Computed values

We ran HSE12s on CrMoSi3C5 (R3m) and found that its magnetic moment per atom is 0.21 μB per atom.
When Ga2AlN2P (P3m1) (+2% biaxial strain in the (11-20) plane) is calculated with r2SCAN, the atomic volume is 14.2 Å³/atom.
When CuCo5 (P-62m) is calculated with PBEsol, the atomic volume is 10.5 Å³/atom.
When Sr₃PBr₃ (Pm3̄m, no. 221) is calculated with HSE06, the bulk elastic modulus is 33 GPa.